Calculated properties

LDA run on W2S3Se [No. 25] (remark: doubtful: it includes the strain energy of another functional's geometry) finished: formation energy = -0.91 eV per atom
PBEsol run on YPd3Ge (yttrium palladium germanide) [No. 99] (remark: without LO-TO splitting) finished: highest zone-center phonon frequency = 296 cm⁻¹